DFT results

DFT-PBEsol run on CaPtTe in I41md finished: bulk modulus = 76 GPa
rSCAN run on AlAuTi in F-43m finished: computed band gap = 0.83 eV
HSE12s run on As2ScSi2Zr in P4mm finished: computed band gap = 0.00 eV
DFT-PBEsol run on GaInO8V2 in C2/m finished: energy of formation = -2.14 eV per atom